Calculated properties

formula & case & functional & net unpaired spin inside the atomic Voronoi polyhedron [electrons] \\
\hline
4H-silicon carbide & complex formed by antisite silicon on the carbon sublattice and a vanadium substitutional on silicon, 4H polytype, charge -1, spin 1, on the quasi-cubic site of C and the quasi-cubic site of Si, about C3v symmetry, nucleus: Si with 4 C at 1.83 to 1.94 Å and 1 V at 2.64 Å, 2.64 Å from the atom with the most spin, mean of 3 alike & r²SCAN on HSE06 geometries & 0.029 \\